Relaxed structures from a DFT study of In on Si's site at the C core of the basal 90° Shockley partial in SiC (P63mc)

They can include metastable forms and reference structures, such as a clean host or a free molecule. Learned potentials proposed many of the starting structures, and made any amorphous part.

The defect in the dipole's cell (C448InSi447, charge -1), relaxed in r2SCAN:
896
Lattice="19.5304 -20.1947 -1.4829 17.7455 20.1947 1.5496 0 0 12.3107" pbc="T T T"
C 7.006 -2.987 -0.082
Si 5.332 -2.252 -0.101
C 19.103 -17.969 -0.035
Si 20.903 -17.346 -0.034
C 20.984 -15.451 -0.011
C 15.69 -15.425 -0.015
Si 17.464 -14.801 -0.009
Si 22.779 -14.827 -0.003
C 17.5 -12.908 0.012
C 22.815 -12.92 0.022
Si 15.737 -12.276 0.013
Si 21.043 -12.286 0.02
Si 26.388 -12.307 0.045
C 10.429 -10.419 0.024
C 15.736 -10.397 0.032
C 21.052 -10.39 0.039
Si 13.963 -9.778 0.033
Si 19.272 -9.76 0.04
Si 24.619 -9.744 0.048
C 8.647 -7.958 0.007
Si 10.419 -7.358 0.039
C 31.812 -5.313 0.027
Si 6.934 -4.857 -0.031
Si 28.18 -4.572 0.035
C 33.734 -2.809 -0.007
C 28.17 -2.598 0
Si 31.967 -2.148 -0.023
C 26.398 -10.388 0.05
C 13.941 -7.901 0.051
C 19.251 -7.864 0.059
C 24.615 -7.827 0.063
C 29.973 -7.817 0.051
Si 15.697 -7.26 0.058
Si 21.022 -7.23 0.064
Si 26.399 -7.174 0.065
C 10.409 -5.513 0.063
C 15.649 -5.382 0.08
C 20.97 -5.339 0.085
C 26.384 -5.253 0.079
Si 12.135 -4.815 0.084
Si 17.394 -4.729 0.087
Si 22.738 -4.692 0.093
C 12.081 -2.937 0.131
C 17.289 -2.839 0.109
C 22.625 -2.799 0.123
Si 10.304 -2.409 0.146
Si 15.493 -2.221 0.12
Si 20.797 -2.187 0.116
Si 26.227 -2.074 0.131
C 15.308 -0.335 0.126
C 20.586 -0.304 0.135
Si 18.779 0.321 0.123
Si 13.482 0.269 0.182
Si 24.051 0.369 0.194
C 9.813 -0.635 0.326
C 25.845 -0.22 0.3
C 8.286 -0.578 1.103
C 29.622 -0.193 1.302
Si 7.884 -2.398 1.446
C 2.926 -0.318 1.414
Si 4.76 0.291 1.369
Si 31.412 0.387 1.424
C 4.939 2.184 1.432
Si 6.786 2.763 1.443
Si 18.246 -17.332 1.506
C 23.658 -15.47 1.532
C 18.329 -15.441 1.527
Si 14.834 -14.776 1.527
Si 20.112 -14.812 1.532
C 14.858 -12.895 1.549
Si 7.766 -7.354 1.539
C 7.776 -5.502 1.523
C 4.432 -2.878 1.45
C 30.999 -2.756 1.53
Si 2.712 -2.214 1.452
Si 34.669 -2.184 1.525
Si 29.209 -2.049 1.499
C 34.878 -0.29 1.489
Si 36.683 0.334 1.501
C 31.587 2.275 1.497
Si 33.361 2.882 1.511
Si 28.168 3.021 1.524
C 6.822 4.68 1.496
C 28.181 4.868 1.54
Si 29.95 5.451 1.538
C 12.208 9.789 1.549
Si 10.43 10.446 1.542
Si 15.777 10.411 1.55
C 15.799 12.313 1.53
C 21.098 12.281 1.535
Si 17.584 12.933 1.528
Si 22.87 12.885 1.537
Si 12.242 12.979 1.528
C 17.642 14.825 1.506
C 22.905 14.759 1.514
Si 14.099 15.488 1.503
Si 19.434 15.452 1.502
C 19.55 17.349 1.472
Si 17.809 17.996 1.471
C 20.152 -12.913 1.554
C 25.489 -12.94 1.577
Si 13.092 -12.272 1.55
Si 18.384 -12.283 1.555
Si 23.714 -12.294 1.567
C 13.088 -10.407 1.568
C 18.389 -10.394 1.574
C 23.725 -10.387 1.582
Si 11.313 -9.807 1.566
Si 16.614 -9.765 1.575
Si 21.942 -9.754 1.582
Si 27.291 -9.741 1.593
C 11.302 -7.949 1.578
C 16.589 -7.877 1.595
C 21.928 -7.85 1.6
C 27.296 -7.812 1.6
Si 13.052 -7.294 1.593
Si 18.352 -7.243 1.601
Si 23.706 -7.208 1.605
Si 29.079 -7.166 1.589
C 13.019 -5.423 1.62
C 18.298 -5.357 1.623
C 23.666 -5.309 1.626
C 29.092 -5.231 1.576
Si 9.539 -4.915 1.604
Si 14.761 -4.762 1.627
Si 20.055 -4.714 1.629
Si 30.924 -4.657 1.563
Si 25.446 -4.644 1.629
C 15.943 2.202 1.644
C 21.253 2.229 1.644
C 10.493 2.337 1.611
C 26.433 2.389 1.637
Si 12.299 2.821 1.628
Si 17.702 2.836 1.636
Si 22.989 2.875 1.644
C 12.259 4.722 1.597
C 17.618 4.727 1.608
C 22.923 4.759 1.609
Si 8.627 5.308 1.557
Si 14.031 5.353 1.599
Si 19.38 5.364 1.605
Si 24.665 5.429 1.595
C 8.634 7.239 1.552
C 14.001 7.259 1.576
C 19.341 7.257 1.582
C 24.643 7.298 1.577
C 29.955 7.319 1.558
Si 12.207 7.875 1.567
Si 17.56 7.88 1.577
Si 22.869 7.892 1.579
Si 28.181 7.92 1.562
C 17.55 9.772 1.556
C 22.855 9.763 1.563
Si 21.088 10.395 1.556
Si 26.397 10.377 1.566
C 9.55 -3.09 1.673
C 14.68 -2.887 1.658
C 19.941 -2.822 1.653
C 25.354 -2.745 1.667
Si 12.904 -2.276 1.675
Si 18.132 -2.203 1.652
Si 23.489 -2.157 1.667
C 12.827 -0.444 1.733
C 17.939 -0.318 1.665
C 23.225 -0.279 1.719
Si 16.124 0.306 1.675
Si 21.424 0.337 1.679
Si 26.626 0.544 1.882
In 10.765 0.23 1.982
Si 7.507 0.19 2.774
Si 28.834 0.549 2.805
C 5.613 -0.364 2.88
C 19.103 -17.969 3.043
Si 20.903 -17.346 3.043
Si 6.93 -4.862 3.047
C 7 -2.994 3
Si 5.329 -2.256 2.978
C 32.237 -0.261 2.977
Si 2.072 0.32 2.96
Si 34.036 0.35 3.022
C 7.692 2.104 2.976
C 2.241 2.213 2.983
C 34.206 2.24 3.048
C 29.01 2.395 3.041
Si 4.059 2.824 2.978
Si 30.769 2.944 3.044
Si 5.933 5.333 3.035
C 14.975 14.844 3.046
C 20.286 14.806 3.046
Si 22.069 15.421 3.043
Si 16.778 15.467 3.041
C 16.893 17.364 3.016
C 20.984 -15.451 3.067
C 15.69 -15.425 3.062
Si 17.464 -14.801 3.069
Si 22.778 -14.827 3.074
C 17.5 -12.908 3.09
C 22.815 -12.92 3.1
Si 15.737 -12.276 3.091
Si 21.043 -12.286 3.098
Si 26.387 -12.307 3.124
C 10.429 -10.419 3.101
C 15.736 -10.397 3.11
C 21.052 -10.39 3.117
C 26.397 -10.388 3.128
Si 13.963 -9.778 3.11
Si 19.273 -9.76 3.117
Si 24.618 -9.744 3.126
C 8.646 -7.958 3.085
C 13.941 -7.901 3.129
C 19.251 -7.864 3.137
C 24.615 -7.827 3.141
C 29.973 -7.818 3.128
Si 10.419 -7.358 3.116
Si 15.697 -7.26 3.139
Si 21.022 -7.23 3.142
Si 26.399 -7.174 3.143
C 10.406 -5.514 3.143
C 31.812 -5.313 3.105
Si 28.18 -4.572 3.113
C 33.735 -2.809 3.07
C 28.17 -2.598 3.078
Si 31.968 -2.148 3.055
Si 9.544 2.749 3.126
C 9.517 4.678 3.13
C 14.94 4.717 3.144
C 20.278 4.737 3.149
C 25.547 4.83 3.135
C 30.814 4.816 3.071
Si 11.322 5.315 3.128
Si 16.711 5.354 3.143
Si 22.032 5.38 3.144
Si 27.302 5.465 3.09
C 11.312 7.239 3.109
C 16.674 7.255 3.119
C 21.996 7.265 3.121
C 27.296 7.324 3.099
Si 9.53 7.876 3.095
Si 14.888 7.88 3.113
Si 20.22 7.882 3.118
Si 25.52 7.91 3.112
C 9.537 9.8 3.082
C 14.884 9.78 3.093
C 20.207 9.766 3.098
C 25.51 9.769 3.106
Si 13.106 10.423 3.086
Si 18.438 10.404 3.092
Si 23.737 10.383 3.099
C 13.126 12.335 3.069
C 18.456 12.3 3.07
C 23.737 12.254 3.081
Si 14.92 12.947 3.066
Si 20.233 12.918 3.069
C 15.649 -5.382 3.165
C 20.97 -5.339 3.164
C 26.384 -5.253 3.157
Si 12.129 -4.808 3.161
Si 17.394 -4.729 3.167
Si 22.738 -4.692 3.171
C 12.066 -2.921 3.206
C 17.289 -2.838 3.193
C 22.625 -2.799 3.201
Si 15.492 -2.22 3.199
Si 20.797 -2.187 3.195
Si 26.227 -2.074 3.209
C 15.31 -0.333 3.243
C 20.586 -0.304 3.215
Si 18.779 0.322 3.205
C 13.244 2.174 3.183
C 18.609 2.215 3.18
C 23.87 2.259 3.189
Si 15.017 2.819 3.176
Si 20.359 2.85 3.177
Si 25.572 2.969 3.174
Si 10.282 -2.413 3.27
Si 13.482 0.271 3.26
Si 24.051 0.369 3.271
C 25.845 -0.22 3.377
C 9.768 -0.66 3.727
C 8.244 -0.597 4.249
C 29.622 -0.194 4.379
Si 4.758 0.288 4.447
C 4.429 -2.881 4.53
Si 7.856 -2.424 4.548
Si 2.71 -2.215 4.531
C 2.925 -0.319 4.492
Si 31.412 0.387 4.502
C 4.938 2.182 4.51
Si 6.784 2.764 4.52
C 19.551 17.348 4.549
Si 17.81 17.996 4.549
C 18.004 19.892 4.522
Si 18.246 -17.332 4.584
C 23.656 -15.47 4.61
C 18.328 -15.441 4.604
Si 14.834 -14.777 4.605
Si 20.111 -14.812 4.609
C 14.858 -12.895 4.627
C 20.151 -12.913 4.632
Si 13.092 -12.272 4.628
Si 18.384 -12.283 4.633
Si 23.712 -12.294 4.644
C 13.088 -10.408 4.645
Si 11.313 -9.808 4.643
Si 7.761 -7.361 4.618
C 7.766 -5.513 4.604
Si 30.924 -4.657 4.641
C 30.999 -2.756 4.607
Si 34.669 -2.184 4.603
Si 29.209 -2.049 4.577
C 34.878 -0.29 4.566
Si 36.682 0.334 4.578
C 31.587 2.275 4.575
Si 33.361 2.882 4.589
Si 28.168 3.021 4.602
C 6.819 4.68 4.575
C 28.181 4.868 4.618
Si 8.622 5.31 4.644
Si 29.95 5.451 4.616
C 8.632 7.24 4.637
C 29.955 7.319 4.636
Si 12.205 7.872 4.645
Si 28.18 7.92 4.64
C 12.207 9.786 4.628
C 17.551 9.772 4.634
C 22.855 9.762 4.64
Si 10.43 10.445 4.62
Si 15.777 10.411 4.629
Si 21.088 10.395 4.634
Si 26.397 10.377 4.644
C 15.799 12.313 4.608
C 21.096 12.28 4.612
Si 17.584 12.933 4.605
Si 22.869 12.883 4.614
Si 12.242 12.979 4.606
C 17.642 14.825 4.584
C 22.902 14.757 4.591
Si 14.099 15.488 4.581
Si 19.434 15.452 4.58
C 25.487 -12.941 4.654
C 18.389 -10.395 4.652
C 23.725 -10.387 4.66
Si 16.614 -9.765 4.654
Si 21.942 -9.754 4.66
Si 27.291 -9.742 4.671
C 11.302 -7.949 4.655
C 16.59 -7.877 4.674
C 21.928 -7.85 4.678
C 27.296 -7.813 4.678
Si 13.051 -7.294 4.669
Si 18.352 -7.243 4.679
Si 23.707 -7.208 4.683
Si 29.08 -7.166 4.666
C 13.015 -5.422 4.694
C 18.298 -5.356 4.702
C 23.667 -5.309 4.703
C 29.093 -5.231 4.654
Si 9.53 -4.94 4.69
Si 14.749 -4.749 4.703
Si 20.055 -4.714 4.707
Si 25.446 -4.644 4.707
C 14.649 -2.858 4.733
C 19.941 -2.821 4.732
C 25.354 -2.745 4.745
Si 18.132 -2.201 4.732
Si 23.49 -2.156 4.745
C 10.509 2.098 4.721
C 15.943 2.205 4.724
C 21.253 2.229 4.721
C 26.433 2.389 4.715
Si 12.303 2.768 4.713
Si 17.703 2.838 4.714
Si 22.989 2.876 4.721
C 12.238 4.679 4.675
C 17.618 4.728 4.687
C 22.923 4.759 4.687
Si 14.02 5.334 4.676
Si 19.381 5.365 4.683
Si 24.665 5.429 4.673
C 13.993 7.245 4.653
C 19.341 7.257 4.66
C 24.644 7.298 4.655
Si 17.559 7.88 4.655
Si 22.869 7.892 4.656
C 9.523 -3.129 4.769
Si 12.858 -2.253 4.75
C 12.58 -0.37 4.821
C 17.943 -0.315 4.752
C 23.225 -0.279 4.797
Si 16.131 0.31 4.764
Si 21.424 0.338 4.758
Si 10.684 0.184 5.003
Si 26.627 0.544 4.959
Si 7.47 0.188 5.846
Si 28.834 0.549 5.883
C 5.6 -0.366 5.967
Si 2.07 0.32 6.038
C 19.102 -17.969 6.12
Si 20.902 -17.346 6.121
C 20.983 -15.451 6.144
C 15.69 -15.425 6.14
Si 17.464 -14.801 6.146
Si 6.926 -4.867 6.132
C 6.986 -3.002 6.095
C 33.734 -2.809 6.148
Si 5.32 -2.26 6.063
Si 31.967 -2.148 6.132
C 32.237 -0.261 6.054
Si 34.035 0.35 6.099
C 7.68 2.099 6.052
C 2.239 2.213 6.06
C 34.205 2.24 6.125
C 29.01 2.395 6.119
Si 4.057 2.824 6.056
Si 30.769 2.944 6.121
C 30.814 4.816 6.149
Si 5.93 5.333 6.112
C 13.127 12.334 6.147
C 18.456 12.299 6.148
Si 14.92 12.947 6.143
Si 20.232 12.917 6.147
C 14.974 14.844 6.123
C 20.285 14.805 6.124
Si 22.067 15.418 6.122
Si 16.777 15.466 6.119
C 16.893 17.364 6.093
Si 22.777 -14.827 6.152
C 17.5 -12.908 6.168
C 22.814 -12.92 6.177
Si 15.737 -12.276 6.169
Si 21.042 -12.286 6.175
Si 26.389 -12.311 6.2
C 10.429 -10.42 6.179
C 15.736 -10.397 6.188
C 21.052 -10.39 6.194
C 26.399 -10.391 6.206
Si 13.963 -9.778 6.188
Si 19.272 -9.76 6.195
Si 24.619 -9.745 6.203
C 8.646 -7.959 6.163
C 13.941 -7.9 6.205
C 19.251 -7.864 6.215
C 24.616 -7.828 6.218
C 29.973 -7.818 6.206
Si 10.421 -7.364 6.196
Si 15.695 -7.257 6.214
Si 21.022 -7.23 6.22
Si 26.399 -7.174 6.22
C 10.412 -5.522 6.223
C 15.644 -5.374 6.238
C 20.97 -5.339 6.241
C 26.384 -5.253 6.235
C 31.812 -5.313 6.182
Si 12.132 -4.815 6.237
Si 17.391 -4.726 6.243
Si 22.739 -4.692 6.249
Si 28.18 -4.572 6.191
C 28.17 -2.599 6.156
Si 9.543 2.694 6.213
C 9.524 4.635 6.195
C 14.936 4.713 6.222
C 20.278 4.737 6.227
C 25.548 4.83 6.213
Si 11.319 5.298 6.205
Si 16.709 5.353 6.22
Si 22.032 5.38 6.222
Si 27.302 5.465 6.168
C 11.31 7.227 6.185
C 16.672 7.253 6.196
C 21.997 7.265 6.199
C 27.296 7.324 6.177
Si 9.53 7.874 6.172
Si 14.884 7.874 6.19
Si 20.22 7.882 6.195
Si 25.52 7.91 6.19
C 9.538 9.798 6.16
C 14.883 9.776 6.17
C 20.207 9.765 6.176
C 25.51 9.768 6.184
Si 13.105 10.421 6.164
Si 18.438 10.403 6.17
Si 23.735 10.38 6.177
C 23.733 12.25 6.159
C 12.072 -2.929 6.283
C 17.279 -2.835 6.267
C 22.625 -2.799 6.279
Si 10.3 -2.406 6.312
Si 15.478 -2.217 6.274
Si 20.797 -2.187 6.273
Si 26.228 -2.074 6.286
C 15.261 -0.332 6.302
C 20.588 -0.303 6.294
Si 13.425 0.281 6.34
Si 18.781 0.323 6.285
Si 24.052 0.369 6.349
C 13.246 2.175 6.27
C 18.61 2.216 6.258
C 23.87 2.259 6.266
Si 15.019 2.818 6.256
Si 20.36 2.851 6.255
Si 25.572 2.969 6.252
C 25.846 -0.22 6.455
C 9.874 -0.572 6.646
C 8.288 -0.563 7.281
C 29.622 -0.193 7.457
Si 4.749 0.29 7.527
C 4.424 -2.881 7.612
Si 7.88 -2.4 7.61
Si 2.706 -2.214 7.611
C 2.92 -0.319 7.571
C 34.877 -0.29 7.644
Si 31.412 0.387 7.579
C 4.934 2.184 7.588
Si 6.779 2.766 7.597
C 19.549 17.348 7.627
Si 17.808 17.996 7.626
C 18.002 19.892 7.599
Si 18.246 -17.332 7.662
C 23.655 -15.469 7.686
C 18.328 -15.441 7.682
Si 14.834 -14.777 7.683
Si 20.111 -14.812 7.687
C 14.858 -12.895 7.704
C 20.151 -12.913 7.71
C 25.486 -12.94 7.731
Si 13.093 -12.273 7.706
Si 18.384 -12.282 7.71
Si 23.712 -12.294 7.721
C 13.089 -10.408 7.723
C 18.388 -10.394 7.73
C 23.725 -10.387 7.738
Si 11.314 -9.81 7.721
Si 16.613 -9.764 7.73
Si 21.942 -9.754 7.737
Si 27.291 -9.742 7.748
C 11.304 -7.954 7.733
C 16.588 -7.875 7.75
Si 7.766 -7.357 7.696
Si 13.052 -7.296 7.747
Si 29.08 -7.166 7.744
C 7.776 -5.505 7.682
C 29.093 -5.231 7.731
Si 30.924 -4.657 7.718
C 30.999 -2.756 7.685
Si 34.668 -2.184 7.681
Si 29.209 -2.049 7.655
Si 36.682 0.334 7.656
C 31.587 2.275 7.653
Si 33.361 2.882 7.666
Si 28.168 3.02 7.68
C 6.818 4.68 7.65
C 28.181 4.868 7.695
Si 8.627 5.291 7.715
Si 29.95 5.451 7.693
C 8.635 7.227 7.708
C 13.992 7.243 7.732
C 19.34 7.257 7.737
C 24.644 7.298 7.732
C 29.955 7.318 7.714
Si 12.203 7.867 7.722
Si 17.559 7.879 7.732
Si 22.869 7.891 7.734
Si 28.181 7.919 7.717
C 12.207 9.784 7.704
C 17.55 9.771 7.712
C 22.855 9.762 7.719
Si 10.431 10.446 7.697
Si 15.776 10.409 7.705
Si 21.087 10.394 7.712
Si 26.397 10.376 7.722
C 15.799 12.312 7.685
C 21.095 12.279 7.691
Si 17.583 12.932 7.683
Si 22.867 12.881 7.693
Si 12.242 12.979 7.683
C 17.641 14.825 7.662
C 22.899 14.754 7.671
Si 14.099 15.488 7.658
Si 19.433 15.451 7.658
C 21.929 -7.85 7.755
C 27.296 -7.813 7.755
Si 18.351 -7.242 7.756
Si 23.707 -7.208 7.76
C 13.017 -5.424 7.772
C 18.296 -5.355 7.778
C 23.667 -5.309 7.781
Si 9.539 -4.923 7.759
Si 14.749 -4.75 7.781
Si 20.054 -4.713 7.784
Si 25.446 -4.644 7.785
C 9.55 -3.095 7.825
C 14.649 -2.858 7.812
C 19.937 -2.821 7.808
C 25.355 -2.745 7.822
Si 12.86 -2.257 7.832
Si 18.126 -2.2 7.807
Si 23.491 -2.156 7.822
C 17.927 -0.315 7.821
Si 16.107 0.309 7.833
Si 21.428 0.338 7.835
C 10.509 2.09 7.804
C 15.941 2.203 7.801
C 21.254 2.229 7.799
C 26.433 2.389 7.793
Si 12.303 2.769 7.798
Si 17.702 2.837 7.792
Si 22.99 2.876 7.799
C 12.237 4.676 7.755
C 17.617 4.727 7.764
C 22.924 4.759 7.764
Si 14.02 5.332 7.755
Si 19.38 5.364 7.761
Si 24.665 5.429 7.75
C 12.579 -0.374 7.912
C 23.228 -0.279 7.874
Si 26.627 0.544 8.037
Si 10.701 0.186 8.063
Si 7.485 0.202 8.907
C 5.608 -0.362 9.036
Si 28.834 0.549 8.96
Si 5.328 -2.256 9.136
C 32.237 -0.261 9.132
Si 2.068 0.321 9.117
C 7.681 2.106 9.126
C 2.238 2.214 9.138
Si 4.056 2.826 9.134
C 19.102 -17.969 9.199
Si 20.902 -17.346 9.199
C 20.984 -15.45 9.223
C 15.69 -15.425 9.218
Si 17.464 -14.801 9.224
Si 22.778 -14.827 9.23
C 17.5 -12.908 9.245
Si 15.737 -12.276 9.246
C 8.648 -7.959 9.24
Si 6.932 -4.858 9.205
C 7.002 -2.987 9.159
C 33.734 -2.809 9.226
C 28.17 -2.599 9.233
Si 31.967 -2.148 9.21
Si 34.035 0.35 9.177
C 34.205 2.24 9.203
C 29.01 2.395 9.197
Si 30.769 2.944 9.199
C 30.814 4.816 9.227
Si 5.93 5.334 9.19
Si 27.302 5.465 9.245
Si 9.53 7.875 9.245
C 9.538 9.799 9.235
C 14.883 9.776 9.247
Si 13.105 10.421 9.24
Si 18.438 10.403 9.247
C 13.127 12.334 9.224
C 18.455 12.299 9.226
C 23.737 12.253 9.236
Si 14.92 12.947 9.22
Si 20.232 12.917 9.225
C 14.974 14.844 9.201
C 20.284 14.805 9.203
Si 22.065 15.418 9.201
Si 16.777 15.466 9.197
C 16.892 17.364 9.171
C 22.815 -12.92 9.255
Si 21.042 -12.286 9.253
Si 26.387 -12.306 9.276
C 10.429 -10.42 9.257
C 15.736 -10.397 9.265
C 21.052 -10.39 9.272
C 26.397 -10.388 9.283
Si 13.963 -9.778 9.265
Si 19.272 -9.76 9.272
Si 24.618 -9.744 9.281
C 13.941 -7.901 9.283
C 19.251 -7.864 9.291
C 24.615 -7.827 9.296
C 29.973 -7.818 9.283
Si 10.421 -7.362 9.27
Si 15.695 -7.257 9.292
Si 21.022 -7.23 9.297
Si 26.399 -7.174 9.298
C 10.413 -5.52 9.292
C 15.644 -5.375 9.316
C 20.97 -5.339 9.318
C 26.384 -5.253 9.312
C 31.812 -5.313 9.26
Si 12.136 -4.817 9.317
Si 17.391 -4.726 9.321
Si 22.738 -4.692 9.326
Si 28.18 -4.572 9.268
C 17.279 -2.835 9.344
Si 20.797 -2.187 9.349
C 13.246 2.173 9.349
C 18.611 2.216 9.334
C 23.87 2.259 9.344
Si 9.545 2.694 9.297
Si 15.019 2.817 9.335
Si 20.36 2.851 9.332
Si 25.572 2.969 9.329
C 9.525 4.636 9.27
C 14.937 4.712 9.3
C 20.279 4.737 9.304
C 25.548 4.83 9.29
Si 11.319 5.299 9.286
Si 16.709 5.353 9.297
Si 22.032 5.38 9.299
C 11.31 7.228 9.263
C 16.672 7.253 9.274
C 21.997 7.265 9.276
C 27.296 7.324 9.255
Si 14.884 7.874 9.268
Si 20.22 7.882 9.273
Si 25.52 7.91 9.268
C 20.207 9.765 9.254
C 25.51 9.768 9.262
Si 23.737 10.382 9.255
C 12.081 -2.933 9.362
C 22.625 -2.799 9.355
Si 10.313 -2.409 9.39
Si 15.479 -2.217 9.355
Si 26.228 -2.074 9.364
C 15.261 -0.333 9.38
C 20.588 -0.303 9.366
Si 13.424 0.278 9.431
Si 18.781 0.323 9.355
Si 24.052 0.369 9.427
C 25.847 -0.22 9.533
C 9.891 -0.572 9.678
C 8.294 -0.564 10.332
C 29.622 -0.193 10.535
C 2.923 -0.318 10.646
Si 4.754 0.293 10.602
Si 18.246 -17.332 10.74
C 4.43 -2.878 10.686
Si 7.894 -2.397 10.681
Si 2.71 -2.213 10.686
Si 29.209 -2.049 10.732
C 34.877 -0.29 10.722
Si 36.682 0.334 10.734
Si 31.412 0.387 10.657
C 4.935 2.186 10.664
C 31.587 2.275 10.73
Si 6.78 2.769 10.675
Si 33.361 2.882 10.744
C 6.819 4.684 10.725
C 17.641 14.825 10.74
C 22.904 14.758 10.747
Si 14.098 15.488 10.736
Si 19.432 15.452 10.736
C 19.548 17.348 10.706
Si 17.807 17.996 10.705
C 18.001 19.892 10.677
C 23.657 -15.47 10.765
C 18.329 -15.441 10.76
Si 14.834 -14.776 10.76
Si 20.112 -14.812 10.765
C 14.858 -12.895 10.782
C 20.152 -12.913 10.788
C 25.489 -12.94 10.809
Si 13.093 -12.272 10.783
Si 18.384 -12.283 10.788
Si 23.714 -12.294 10.8
C 13.089 -10.407 10.8
C 18.389 -10.394 10.807
C 23.725 -10.387 10.815
Si 11.313 -9.808 10.799
Si 16.614 -9.765 10.808
Si 21.942 -9.754 10.815
Si 27.291 -9.741 10.826
C 11.302 -7.949 10.811
C 16.589 -7.877 10.826
C 21.928 -7.85 10.833
C 27.296 -7.812 10.833
Si 7.765 -7.356 10.773
Si 13.053 -7.296 10.825
Si 18.352 -7.243 10.833
Si 23.706 -7.207 10.838
Si 29.079 -7.166 10.821
C 7.775 -5.506 10.756
C 29.093 -5.231 10.809
Si 9.54 -4.93 10.829
Si 30.924 -4.657 10.796
C 30.999 -2.756 10.763
Si 34.668 -2.184 10.759
Si 28.168 3.02 10.758
C 12.237 4.678 10.834
C 17.619 4.728 10.841
C 22.923 4.759 10.842
C 28.181 4.868 10.773
Si 8.623 5.312 10.784
Si 14.02 5.333 10.834
Si 19.381 5.364 10.838
Si 24.665 5.429 10.828
Si 29.95 5.451 10.771
C 8.632 7.241 10.78
C 13.993 7.245 10.81
C 19.341 7.257 10.815
C 24.644 7.298 10.81
C 29.955 7.318 10.791
Si 12.205 7.872 10.799
Si 17.559 7.88 10.81
Si 22.869 7.892 10.812
Si 28.181 7.919 10.795
C 12.207 9.787 10.781
C 17.551 9.772 10.789
C 22.855 9.762 10.796
Si 10.43 10.446 10.774
Si 15.777 10.411 10.782
Si 21.088 10.395 10.789
Si 26.397 10.376 10.799
C 15.799 12.313 10.762
C 21.097 12.281 10.768
Si 17.583 12.932 10.761
Si 22.87 12.884 10.77
Si 12.242 12.979 10.76
C 13.018 -5.426 10.851
C 18.297 -5.356 10.854
C 23.666 -5.309 10.858
Si 14.75 -4.751 10.861
Si 20.055 -4.714 10.861
Si 25.446 -4.644 10.862
C 9.554 -3.114 10.887
C 14.653 -2.861 10.891
C 19.941 -2.822 10.884
C 25.354 -2.744 10.9
Si 12.863 -2.256 10.916
Si 18.132 -2.201 10.883
Si 23.49 -2.156 10.899
C 17.942 -0.316 10.891
Si 16.131 0.308 10.901
Si 21.424 0.338 10.911
C 10.503 2.094 10.88
C 15.945 2.204 10.876
C 21.253 2.229 10.876
C 26.433 2.389 10.87
Si 12.3 2.765 10.879
Si 17.703 2.838 10.869
Si 22.989 2.876 10.877
C 12.579 -0.375 10.996
C 23.225 -0.279 10.951
Si 10.67 0.177 11.142
Si 26.627 0.544 11.115
Si 7.497 0.204 11.985
Si 28.834 0.549 12.039
C 5.608 -0.358 12.11
C 32.237 -0.261 12.21
Si 2.072 0.321 12.194
C 7.688 2.114 12.202
C 2.24 2.213 12.216
Si 4.059 2.825 12.212
C 16.892 17.364 12.249
Si 34.035 0.35 12.255
C 34.206 2.24 12.281
C 29.01 2.395 12.275
Si 30.769 2.944 12.277
C 9.517 4.679 12.329
C 30.814 4.816 12.305
Si 5.933 5.334 12.268
Si 27.302 5.465 12.323
C 11.312 7.24 12.339
C 27.296 7.324 12.333
Si 9.53 7.877 12.323
Si 14.888 7.88 12.344
Si 25.52 7.91 12.345
C 9.537 9.8 12.314
C 14.884 9.78 12.323
C 20.207 9.766 12.331
C 25.51 9.768 12.339
Si 13.106 10.423 12.318
Si 18.438 10.404 12.325
Si 23.737 10.382 12.332
C 13.126 12.335 12.302
C 18.456 12.3 12.303
C 23.736 12.253 12.314
Si 14.92 12.947 12.298
Si 20.233 12.918 12.302
C 14.974 14.844 12.279
C 20.286 14.806 12.28
Si 22.068 15.421 12.277
Si 16.777 15.467 12.275
C 13.25 2.174 12.426
C 18.61 2.215 12.412
C 23.87 2.259 12.422
Si 9.546 2.754 12.361
Si 15.019 2.819 12.412
Si 20.359 2.85 12.41
Si 25.572 2.969 12.407
C 14.941 4.717 12.378
C 20.278 4.737 12.382
C 25.547 4.83 12.368
Si 11.322 5.317 12.36
Si 16.712 5.355 12.374
Si 22.032 5.38 12.377
C 16.674 7.255 12.351
C 21.997 7.265 12.354
Si 20.22 7.882 12.351
C 18.003 19.892 13.755
